Simulation summary

At the r2SCAN molecular dynamics level, the recoil ejection of NH3 from the surface of GaN(0001):NH<sub>2</sub>(0.75 ML)+NH<sub>3</sub>(0.25 ML) on top Ga atoms (whole NH<sub>3</sub> group kicked along the outward surface normal, 1 N–Ga bond to the surface, group's N atom 0.55 Å below the topmost atom, 1.05 nm² cell, 0 K) (remark: not checked against measurements; may be off, as the trajectory didn't conserve energy well) shows a kinetic energy left in the outward centre-of-mass motion of NH<sub>3</sub> once free of the surface, estimated for a recoil of 2.521 eV of 0.04 eV.